Simulation summary

Crystal, Symmetry, Case, Functional, Remark, Result
Ca single atom on freestanding graphene with a V_6 hole (one C6 ring removed) edged by 6 substitutional N atoms, -, -, r²SCAN+rVV10, this method missed its lab check, "binding energy at the most stable site, relative to the free atom (positive = bound) 7.50 eV; formation energy at the most stable site, referenced to bulk Ca -5.26 eV; energy at the most stable site relative to an adatom on the pristine sheet -6.30 eV"
gas-phase reaction SiCl3CH3 → SiCl2CH2 + HCl, -, -, ωB97M-V//PBE0-D3(BJ), this method missed its lab check on main-group barriers; the saddle lies below the separated products, enthalpy barrier at 298 K for one step 343.5 kJ mol⁻¹
SiH3OC(CH3)(CHC(CH3)(O))* → SiH2OC(CH3)(CHC(CH3)(O))* + H* on the Si-terminated PtSi(011) surface (b < a < c), -, -, rev-vdW-DF2, "this method missed its lab check; a lower, chelated state may have been missed", activation barrier relative to the adsorbed reactant 0.41 eV
amorphous InGaZnO_x (In/Ga/Zn molar ratio 1/3/2), -, "O atom (neighbours Ga at 1.82 Å (which has 4 O), Zn at 1.94 Å (4 O), Zn at 1.98 Å (4 O); 2.89 Å from the defect) at an O vacancy (charge +2; the missing O was bonded to 3 Ga; nearest metals Ga at 2.3 Å, Ga at 2.6 Å, Ga at 2.8 Å, Ga at 2.8 Å and Zn at 2.9 Å), spectrum broadened by 1 eV, photon energies calibrated using the experimental ZnO peak", LAK with a full core hole on r²SCAN geometries, such values missed their lab check; a learned potential made the glass, leading-edge position of the O K-edge XAS at σ_abs = 0.25 Mb 532.08 eV; intensity-weighted mean energy of the O K-edge absorption (528–548 eV) 538.46 eV; oxygen K-edge absorption peak energy (1st of 2 peaks) 534.5 eV; energy of the 2nd of 2 peaks in the O K-edge XANES 545.0 eV
the first transition state in the aqueous cleavage of the Si-O bond of Si(OH)2F-OSi(OH)3 (a cluster model of SiO2) by water (helped by H2SO4), -, "3 further explicit waters, etchant at 1 mol/L, its parts already together, associative path; at this point: Si-O forms", B3LYP-D4/C-PCM, -, internuclear distance of the scissile Si–O bond to the leaving group 1.621 angstrom; imaginary frequency (absolute value) 168 cm-1; interatomic distance r(Si-O) for the developing bond 2.320 angstrom; entering group–reaction centre–leaving group angle 82 °
"Ca-Si co-doped h-BN-like AlN (8.33% Ca, 8.33% Si of cation sites), constrained to be planar", -, "zero pressure, one Al40Ca4Si4N48 SQS", HSE06 on r²SCAN+rVV10 geometries, not checked against measurements, ΔE_VBM with respect to the wurtzite phase (aligned at anion sites) 0.45 eV; ΔE_c relative to wurtzite (anion-aligned) 0.26 eV
platinum (Pt), "Fm-3m, no. 225", "free-standing (110) slab, 0.42 nm thick,, 3-layer slab at 300 K, current in the [001] direction", RPBE on rescaled PBEsol geometries, not checked against measurements, width-normalized ballistic conductance at ΔE_F = -0.2 eV 7.52 G₀/nm; width-normalized ballistic conductance at ΔE_F = -0.1 eV 8.44 G₀/nm; width-normalized ballistic conductance at ΔE_F = +0.1 eV 7.64 G₀/nm; width-normalized ballistic conductance at ΔE_F = +0.2 eV 7.28 G₀/nm
free-standing (110) slab of tetragonal (P42/nmc) Hf0.5Zr0.5O2 with 6 cation layers, -, "indexed on a 3.6 × 3.6 × 5.2 Å cell, Hf and Zr in alternate planes, at +1.5% biaxial strain, bare, held to its symmetry", HSE06 on r²SCAN+rVV10 geometries, not checked against measurements; keeps its phase only while its symmetry is held; the k-mesh can miss a band edge, ionization energy averaged over both surfaces 7.94 eV; χ (mean of both faces) 3.20 eV; theoretical band gap E_g (counting any surface states) 4.7 eV
gas-phase ion-pair formation e⁻ + SiMeF2 → SiF2⁻ + CH3⁺ + e⁻, -, -, PBE0-D3(BJ)//ωB97X-D3(BJ), not checked against measurements, thermochemical threshold E_th(0 K) 11.48 eV
vapor-phase oxidative addition (OA) step Co(CH2CHCH2)(CO)2 + H2 → CoH2(CH2CHCH2)(CO)2, -, -, ωB97X-D3(BJ), -, "ΔS_TS (298 K, 1 bar, singlet, step 1 of 2, vs. separated reactants) -84.5 J/(mol K); ΔZPVE (TS minus isolated reactants, singlet PES, step 1 of 2) 4.5 kJ mol⁻¹"
wurtzite GaN, P63mc, "Se on N's site, charge +1, no free-carrier scattering, 1e20 defects/cm³, averaged over directions", r²SCAN + T-matrix and Boltzmann transport, this method missed its lab check on dopants that give free carriers; the defect's scattering is probably a little low, LTC at 300 K with the defect modelled solely by changes in interatomic force constants 156 W/(m K)
dissociation of ZnCl(OH)⁻ into Zn(OH)⁻ and Cl in the gas phase, -, -, ωB97M-V//ωB97X-D3(BJ), not checked against measurements, ΔE_diss(0 K) 3.61 eV
amorphous TiO2, -, "reaction Ti-O + NH3 → Ti-NH2 + H-O of one molecule with one Ti-O bond, mean over 3 typical bonds", PBE0-D3(BJ) on r²SCAN+rVV10 geometries, the same calculation in r2SCAN+rVV10 missed its lab check on reaction energies; a learned potential made the glass; the search is unsure in glasses with a metal; at some sites the attacked bond doesn't fully break, E(product) − E(empty glass) − E(free molecule) 1.25 eV
4H-carborundum, -, "B-vacancy pair (B_Si–V_Si), at two h-type Si lattice sites, spin moment 2 μB in the -1 charge state and 3 μB in the -2 charge state, the -1 state being metastable rather than the lowest-energy form", DD-r²SCAN, may be a broken-symmetry spin state; the spin is unsure; the pair isn't bound at some charges; such values missed their lab check, "Franck–Condon relaxation energy in charge state -1 after a vertical transition from charge state -2 0.24 eV; Huang–Rhys factor in charge state -1, starting from the geometry of charge state -2 3.7; 1D effective phonon energy ħΩ, charge -1, -1/-2 CCD 52 meV; Franck–Condon relaxation energy in charge state -2 after a vertical transition from charge state -1 0.24 eV; Huang–Rhys factor in charge state -2, starting from the geometry of charge state -1 3.7; 1D effective phonon energy ħΩ, charge -2, -1/-2 CCD 52 meV"
bare (100) surface of TiN, -, "ordered monolayer of the thiol C2H6S (R-SH → RS* + ½ H2, R = ethyl), 2-molecule cell, 4.48 molecules/nm²", optB88-vdW on rev-vdW-DF2 geometries, not checked against measurements, "ΔE_rxn per molecule (vs uncoated surface + gas, negative if favourable) -1.39 eV"
a single Ta adatom on graphene, -, -, PBEsol, the same calculation in r2SCAN+rVV10 missed its lab check on metal adatoms, "adatom adsorption energy, E_ads = E(slab+atom) − E(slab) − E(atom) -2.197 eV"
"amorphous Si3N4 film surface with NH2 and NH site densities of 4.3 and 4.3 nm⁻², respectively", -, "reaction [C6H4N3]* + Mo(CO)6 → [C6H4N3]Mo(CO)5* + CO at a full inhibitor layer of benzotriazole (bound by benzotriazole + NH2* → C6H4N3* + NH3; 3.4 per nm²), lateral cell area: 1.16 nm²", r²SCAN+rVV10, one patch of a glass that a learned potential made; other bonds change too; the slab has a lower form, length of the reacting Mo–N bond in the transition-state structure 2.76 angstrom; length of the reacting Mo–C bond in the transition-state structure 2.81 angstrom
bare Mo(110), -, "reaction MoOF4 → MoOF3* + F* at a full inhibitor layer of (dimethylamino)trimethylsilane (bound by SiMe3(NMe2) → SiC5H14N* + ½ H2; 2.0 per nm²), 1.54 nm² cell", r²SCAN+rVV10, "the inhibitors move aside, over an unknown barrier", shorter reacting Mo–F bond distance at the saddle point 2.19 angstrom; max of the two reacting Mo-F distances at the TS 2.62 angstrom; reacting Mo-Mo distance at the TS 3.11 angstrom
process MoHCl(g) + e⁻ → MoCl(g) + H⁺(g) + 2e⁻, -, -, ωB97M-V//ωB97X-D3(BJ), not checked against measurements, thermochemical threshold E_th(0 K) 15.93 eV
elemental silicon (Si), "Fd-3m, no. 227", "ordered alloy with Ge substituting for 1 of 16 Si atoms, cell formula Si15Ge, SG F-43m, charge 0, shear plane (111), shear direction [11-2], other σ_ij = 0", r2SCAN, -, Cauchy shear stress at 1.4% shear strain 0.82 GPa; Cauchy shear stress at 3.5% shear strain 2.00 GPa; Cauchy shear stress at 7% shear strain 3.81 GPa; Cauchy shear stress at 10.5% shear strain 5.33 GPa; Cauchy shear stress at 14% shear strain 6.52 GPa; Cauchy shear stress at 17.5% shear strain 7.41 GPa
YGa2 intermetallic, "P6/mmm, no. 191", after r2SCAN structural relaxation, LAK + Boltzmann transport with a constant relaxation time, the same calculation in r2SCAN missed its lab check on Hall coefficients for a constant mean free path; the lattice has imaginary phonons at 295 K in one or more functionals, low-field Hall coefficient R_0 for H ∥ a at T = 295 K 1.70 ×10⁻¹⁰ m³/C; weak-field ordinary Hall constant at 295 K for a c-axis field (positive if hole-like) 3.54 ×10⁻¹⁰ m³/C; orientationally averaged weak-field ordinary Hall coefficient at 295 K 2.31 ×10⁻¹⁰ m³/C
clean Cu(111) surface, -, "one impact of a neutral 50 eV Ar atom, θ = 0° from the surface normal, impact parameters b_1 = 0.71 Å and b_2 = 1.90 Å (both top-layer Cu), T_slab = 0 K, depth = 0 at the topmost host atom, negative above", r²SCAN molecular dynamics, "one trajectory, not a mean", instantaneous separation r between the projectile and its nearest neighbour at 0.6 fs 4.03 angstrom; instantaneous separation r between the projectile and its nearest neighbour at 4.6 fs 3.41 angstrom; instantaneous separation r between the projectile and its nearest neighbour at 8.7 fs 2.80 angstrom; instantaneous separation r between the projectile and its nearest neighbour at 12.8 fs 2.19 angstrom; instantaneous separation r between the projectile and its nearest neighbour at 17.7 fs 1.54 angstrom; instantaneous separation r between the projectile and its nearest neighbour at 20.7 fs 1.31 angstrom
reaction SiClBrI(g) + e⁻ → SiClI(g) + Br⁻(g), -, -, B2GP-PLYP-D3(BJ)//ωB97X-D3(BJ), not checked against measurements, thermochemical threshold E_th(0 K) -0.98 eV
gas-phase reaction SiCl3(OiPr) → SiCl3 + OiPr, -, -, ωB97M-V//PBE0-D3(BJ), not checked against measurements, "BDE_298 500.2 kJ mol⁻¹; ΔG (298 K, 1 bar) 444 kJ mol⁻¹; ΔG (500 K, 1 bar) 404 kJ mol⁻¹; ΔG (700 K, 1 bar) 363 kJ mol⁻¹"